{"formula": "Cu₆MgOF₁₁", "sg": "P1, triclinic", "xc": "r2SCAN meta-GGA", "magnetisation [T]": 0.16, "spin polarisation at Fermi level [%]": -100}